Calculated properties

HSE06+rVV10 on r²SCAN+rVV10 geometries run on one indium atom on an unsupported, defect-free monolayer of 1T-HfSe2, where it lands, in a periodic sheet of 48 atoms (remark: the spin state depends on the k-mesh) finished: highest filled level relative to the vacuum (on the atom's side) = -4.63 eV, lowest empty level relative to the vacuum (on the atom's side) = -4.40 eV
r²SCAN+rVV10 run on one Al atom on a free-standing 1H-WSe2 sheet with a WSe3 vacancy complex cut from the top side, three Se neighbours of the missing W being absent, where it lands from above, in a periodic sheet of 77 atoms finished: highest filled level relative to the vacuum (on the atom's side) = -4.90 eV, lowest empty level relative to the vacuum (on the atom's side) = -4.50 eV